Computed values

Calculations on the gas-phase reaction SiH₂Cl₂ + HCl → SiHCl₃ + H₂ with ωB97X-D3(BJ) yield a reaction entropy at 298 K and 1 bar of -29.0 J/(mol K) and a zero-point contribution to the reaction enthalpy of -8.3 kJ/mol.
Calculations on the reaction [C11H19O2]* + MoCl5 → Cl* + [C11H19O2]MoCl4 at a full inhibitor layer of 2,2,6,6-tetramethyl-3,5-heptanedione (enol) (bound by Hthd + OH* → C11H19O2* + H2O; 1.4 per nm²) on OH-terminated amorphous SiO₂ (4.1 OH nm⁻²) (1.45 nm² cell) with r2SCAN+rVV10 (remark: not checked against measurements; from a constrained structure, not a true saddle; one patch of a glass that a learned potential made; the reference layer relaxed to a lower form; the slab has a lower form) yield a transition-state energy (relative to the separated reactants) of 3.28 eV and an activation barrier (from the adsorbed state) of 3.94 eV.
With r2SCAN molecular dynamics, we obtain for the recoil ejection of NH from the surface of (0001)-oriented beta-Si₃N₄ with 6.0 NH₂ plus 6.0 NH per nm² of surface (kick along the outward normal to the group NH as a whole, which has 2 N-Si bonds to the surface and whose N lies 2.35 Å below the highest atom, 1.50 nm² cell at 0 K, one trajectory after a recoil of 11.26 eV) a magnetic moment within the NH's atomic spheres (at 4.62 fs) of 0.00 μB, a magnetic moment within the NH's atomic spheres (at 10.01 fs) of 0.00 μB, a magnetic moment within the NH's atomic spheres (at 16.68 fs) of 0.35 μB, a magnetic moment within the NH's atomic spheres (at 25.04 fs) of 0.80 μB, a magnetic moment within the NH's atomic spheres (at 35.51 fs) of 0.90 μB and a magnetic moment within the NH's atomic spheres (at 50.56 fs) of 1.03 μB.
With DFT (r2SCAN), we obtain for substitutional Cd solute on the Rh site at a coherent (111) twin boundary in Rh [No. 225] (remark: this method missed its lab check) a change in the fault energy per 1% of sites (estimated for a dilute random solution) of -2.9 mJ/m².
Calculations on a C atom (in C2H6AlO3; bonded to 2 H, O and Al) of the adsorbed product of the step O-AlMe2* + O3 → O-AlMe(CH2-OOOH)* (earlier: AlMe3 monomer binds at O-H and loses Me as CH4) on hydroxylated α-Al₂O₃(0001) (15.3 bridging OH/nm²) (coverage 0.73 per nm²) with r2SCAN ΔSCF on r2SCAN+rVV10 geometries (remark: its lab check passed, but had no case like this; the product may have lower forms) yield a core-level C 1s binding energy (from the vacuum level of the adsorbate-free surface, calibrated to one measured line) of 288.85 eV.
Calculations on a Zn atom (bonded to 4 O at 1.92 to 2.04 Å) in low-density amorphous InGaZnO₄ (4.75 g/cm³) (defect-free, quenched sample 7) with DFT (r2SCAN) (remark: such values missed their lab check; a learned potential made the glass) yield a quadrupole coupling C_Q of ⁶⁷Zn of -15.7 MHz and a field-gradient asymmetry η of 0.82.
With HSE06 ΔSCF on r2SCAN geometries, we obtain for a Zn atom (with a share of the trapped electrons; neighbours O at 2.02, 2.06 and 2.17 Å; nearest metal Zn at 2.51 Å; 3.29 Å from the defect) at an O vacancy holding one H (charge -1; as H on metal; the missing O was bonded to 4 Zn; nearest metals Zn at 1.8 Å, Zn at 1.8 Å, Zn at 2.2 Å, Zn at 2.7 Å and Zn at 3.3 Å) in amorphous Ga-Zn-O with Ga:Zn = 1:5 (remark: not checked against measurements; a learned potential made the glass; metals trap two of the electrons, and in HSE06 such forms are almost never as stable as charge +1; without the cell's charged background, about 0.2 eV higher per unit of positive charge) a core-level Zn 2p binding-energy shift (relative to its element's mean in the defect-free film) of -0.23 eV.
Calculations on a free-standing (010) slab of monoclinic (P21/c) HfO₂ with 6 cation layers (with 2 H2O taken up on each face per 26 Å² cell) with one-shot HSE06 on r2SCAN+rVV10 orbitals and geometries (remark: the same calculation in r2SCAN+rVV10 missed its lab check) yield a surface energy (mean of both faces, relative to the crystal and free H2O at 0 K) of -0.11 J/m² and an energy change from the bare film (per H2O taken up, negative if favorable) of -1.267 eV.
With DFT (r2SCAN), we obtain for MoSi₂ [No. 139] (C11b structure, in shear on (001) along [100], other stresses relaxed) a strain energy (at 1.4% shear strain) of 1.7 meV/atom, a strain energy (at 3.5% shear strain) of 10.9 meV/atom, a strain energy (at 7% shear strain) of 43.3 meV/atom, a strain energy (at 10.5% shear strain) of 96.2 meV/atom, a strain energy (at 14% shear strain) of 167.8 meV/atom and a strain energy (at 17.5% shear strain) of 256.4 meV/atom.
With HSE06-D3(BJ)//r2SCAN+rVV10, we obtain for the ligand transfer F* + AlCl(CH3)2 → CH3* + AlFCl(CH3), which hands CH3 to a top Al atom (originally bonded to 5 F) on (011̄2) surface of α-AlF₃ at its pentacoordinate site (1.92 nm² cell) (remark: r2SCAN+rVV10 missed its lab check on barriers; a higher saddle may lie on the way; the saddle may be that of another motion) an activation barrier (from the adsorbed state) of 0.77 eV, a transition-state energy (relative to the separated reactants) of -1.35 eV, a reverse barrier (from the adsorbed products) of 0.45 eV and an overall barrier (largest rise from any state to a later one, desorption included) of 3.01 eV.
Calculations on a Zr substitutional on Al in Al₃Sc [No. 221] with DFT (PBEsol) (remark: not checked against measurements) yield a formation energy relative to that of Zr's most stable site (extreme Al-rich limit, where a native defect costs no energy) of 3.76 eV, a formation energy relative to that of Zr's most stable site (extreme Sc-rich limit, where a native defect costs no energy) of 0.38 eV and a formation energy relative to that of Zr's most stable site (chemical potentials midway between their two extremes) of 2.07 eV.
With LAK on r2SCAN geometries, we obtain for an O atom (bonded to 1 In and 2 Ga; 3.46 Å from the defect) at interstitial H (charge +1; as a hydroxyl; nearest metals Ga at 2.4 Å, Ga at 2.5 Å, In at 2.6 Å, In at 2.9 Å and In at 3.1 Å) in amorphous In-Ga-O with In:Ga = 1:2 (remark: such values missed their lab check; a learned potential made the glass) a quadrupole coupling C_Q of ¹⁷O of 5.04 MHz.
With ωB97M-V//PBE0-D3(BJ), we obtain for the gas-phase reaction BH2OH → BH2O + H (remark: not checked against measurements) a reaction enthalpy at 298 K of 415.7 kJ/mol.
Calculations on Zn and Nb co-doped wurtzite GaN (25% and 12.5% of cation sites, respectively) (stress-free, one quasi-random Ga30Zn12Nb6N48 cell) with hybrid DFT (HSE06) (remark: not checked against measurements) yield a static permittivity perpendicular to c (at fixed strain) of 11.24 and a static permittivity along c (at fixed strain) of 13.56.
With rev-vdW-DF2, we obtain for the Pt_Si defect 0.6 Å beneath the Co/Si-terminated (100) surface of CoSi (remark: this method missed its lab check on pure metals; the clean slab may be magnetic) a substitution energy (Pt taken from solid Pt, Si returned to solid Si) of 1.52 eV.
Calculations on F on P's site in zinc-blende InP [F-43m] (charge +2, F relaxed off the site, no free-carrier scattering) with r2SCAN + T-matrix and Boltzmann transport (remark: this method missed its lab check on dopants that give free carriers; the defect's scattering is probably a little low; rough, as it's largely extrapolated to long waves; rough, as a distortion around the defect is nearly unstable) yield a lattice thermal conductivity at 300 K (1e21 defects/cm³) of 4.58 W/(m K).
Calculations on one NO molecule in FSG (SiOF) with 7 at.% F (modeled as Si₃₆F₈O₆₈) (at one cell's lowest site, centred 3.01 Å from the nearest atom of the undisturbed glass, closest contact N to F 2.92 Å) with rev-vdW-DF2 on r2SCAN+rVV10 geometries (remark: not checked against measurements; the glass is a bond-switching model; the search can miss sites where the gas takes an electron or reacts) yield a solution energy (from the free gas, negative if bound) of -0.23 eV.
With HSE06 on r2SCAN+rVV10 geometries, we obtain for ilmenite-type PrAlO3 (stress-free, space group R-3) (remark: not checked against measurements; the ilmenite-type cell's phonons weren't tested; 4f levels left out) a calculated band gap of 5.54 eV.
Calculations on B–N bond scission of BN* to B* + N* over the Al/Rh termination of RhAl(110) with optB88-vdW//rev-vdW-DF2 (remark: the same calculation in rev-vdW-DF2 missed its lab check) yield an activation barrier from the adsorbed reactant of 1.79 eV.
With DFT (r2SCAN), we obtain for the bare, flat (100) face of bcc molybdenum (primitive surface cell) (remark: not checked against measurements; the bare face reconstructs in a wider cell) a fraction of electrons reflected into another band of 0.44.
Calculations on the Na-In pair (Naᵢ–In_{Si}) in Si (in its lowest form at each charge) with DD-r2SCAN yield a relaxation volume (charge 0) of 24.6 Å³, a slope of the formation energy with tensile biaxial strain in the (001) plane (charge 0) of -193 meV/%, a slope of the formation energy with tensile strain under uniaxial stress along [110] (charge 0, minimum over orientations) of -98 meV/% and a slope of the formation energy with tensile strain under uniaxial stress along [110] (charge 0, maximum over orientations) of -82 meV/%.
With LAK on r2SCAN geometries, we obtain for a Zn atom (bonded to 4 O; to 5 O without the defect; 2.57 Å from the defect) at an O vacancy (charge 0; the missing O was bonded to 2 In and 3 Zn; nearest metals Zn at 1.7 Å, In at 2.0 Å, Zn at 2.2 Å, Zn at 2.6 Å and In at 2.6 Å) in amorphous In-Zn-O with In:Zn = 1:1 (remark: such values missed their lab check; a learned potential made the glass; the sign means little, as η is near 1) a quadrupole coupling C_Q of ⁶⁷Zn of 28.2 MHz.
With RPBE ΔSCF on r2SCAN+rVV10 geometries, we obtain for a Cl atom (in Cl3Hf; bonded to Hf, and to Ru of the surface; one of 2 alike) of the adsorbed product of the step HfCl4 → HfCl3* + Cl* on O-precovered Ru(0001) (0.25 ML, hcp sites, 2×2) (coverage 0.99 per nm²) (remark: not checked against measurements; the product may have lower forms) a core-level Cl 2p3/2 binding-energy shift (relative to Cl bonded to Hf in gaseous HfCl4, after adding the adsorbate-free surface's work function) of -2.46 eV.
With hybrid DFT (HSE06), we obtain for La substituting for Si in a stack of amorphous SiO₂ sandwiched between Ru(0001) electrodes, with 1.1 nm⁻² of excess O (2.8 Å from the electrode's outer plane at interface 1, at a site bonded to 4 O, 10.5×10¹³ per cm²) (remark: one site in one model; includes another atom's leaving its site; run without spin; a hybrid's energy for a metal is a doubtful reference; not checked against measurements) a formation energy at the electrode's Fermi level (against double hcp La and Si) of -1.84 eV.
With TASK, we obtain for D022-TiGa3 [I4/mmm] (remark: not checked against measurements) a ballistic conductance per area (across the (001) plane) of 0.499 ×10¹⁵ S/m², a ballistic conductance per area (across the (100) plane) of 0.548 ×10¹⁵ S/m², a ballistic conductance per area (across the (110) plane) of 0.500 ×10¹⁵ S/m², a ballistic conductance per area (across the (101) plane) of 0.549 ×10¹⁵ S/m², a ballistic conductance per area (across the (111) plane) of 0.505 ×10¹⁵ S/m² and a ballistic conductance per area (mean over all planes) of 0.525 ×10¹⁵ S/m².
With DFT-LDA, we obtain for polar orthorhombic Hf₀.₅Zr₀.₅O₂ (space group 29) with a cation-site Ce fraction of 6.25% (clamped to the polar phase's (001) plane at 0% biaxial strain, in its own lowest orientation, one quasi-random Hf15Zr15Ce2O64 cell) (remark: not checked against measurements) a shortest edge of the pseudocubic cell of 5.025 Å, a middle edge of the pseudocubic cell of 5.043 Å and a longest edge of the pseudocubic cell of 5.215 Å.
With r2SCAN+rVV10, we obtain for layered hexagonal AlN co-doped with 16.7 cat% Be and 16.7 cat% Hf, held flat (stress-free, one quasi-random Al32Be8Hf8N48 cell) (remark: not checked against measurements) an energy relative to the wurtzite phase of 162.3 meV per formula unit.
Calculations on gaseous MoCl(NCMe) (name: (acetonitrile)chloromolybdenum) with binary-encounter-Bethe (BEB) theory on Hartree-Fock orbitals with an ωB97M-V threshold (remark: not checked against measurements; Hartree-Fock's electronic state may differ from DFT's; a ground state's spin is unsure) yield a total electron-impact ionization cross section at 50 eV of 14.9 Å², a total electron-impact ionization cross section at 70 eV of 15.5 Å², a total electron-impact ionization cross section at 100 eV of 14.9 Å², a total electron-impact ionization cross section at 200 eV of 11.7 Å², a total electron-impact ionization cross section at 500 eV of 6.81 Å² and a total electron-impact ionization cross section at 1000 eV of 4.12 Å².
With r2SCAN ΔSCF on r2SCAN+rVV10 geometries, we obtain for an N atom (bonded to C and Mo; one of 2 alike) of gaseous bis(tert-butylimido)bis(dimethylamido)molybdenum (Mo(NtBu)2(NMe2)2) (isolated molecule) (remark: its lab check passed, but lacked some of these elements) a core-level N 1s binding energy (from the vacuum level, calibrated to one measured line) of 402.07 eV, a core-level N 1s binding-energy shift (relative to N bonded to 3 H in gaseous NH3) of -3.45 eV, an initial-state part of the N 1s shift (relative to N bonded to 3 H in gaseous NH3) of -0.23 eV and a final-state (screening) part of the N 1s shift (relative to N bonded to 3 H in gaseous NH3) of -3.22 eV.
With r2SCAN-D4//ωB97X-D3(BJ), we obtain for the gas-phase dissociation Al(tBu) → Al + tBu (remark: not checked against measurements) a bond dissociation energy at 0 K of 2.14 eV.
With hybrid DFT (HSE06), we obtain for polar orthorhombic (Pca21) Hf0.5Zr0.5O2 with Sn on 6.25% of the cation sites and uncompensated vacancies on 3.12% of the O sites (stress-free, one quasi-random Hf15Zr15Sn2O62 cell) (remark: not checked against measurements) a Hill bulk modulus of 187 GPa and a Hill shear modulus of 100 GPa.
Calculations on an O atom (bonded to 2 Ga and 2 Zn; 3.14 Å from the defect) at an O vacancy holding two H (charge +2; as one H on metal and a hydroxyl; the missing O was bonded to 2 In and 1 Ga; nearest metals In at 2.1 Å, In at 2.4 Å, Ga at 2.4 Å, Ga at 3.2 Å and Zn at 3.5 Å) in a-InGaZnO (In:Ga:Zn = 3:1:2) with LAK on r2SCAN geometries (remark: such values missed their lab check; a learned potential made the glass) yield a quadrupole coupling C_Q of ¹⁷O of -2.91 MHz.